Simulation summary

At the DFT-r2SCAN level, H replacing N (HN) in wurtzite indium nitride (charge +2) shows a radial distance R of the 3 nearest In atoms from H of 2.27 Å and a 4th shortest H–In interatomic distance of 2.71 Å.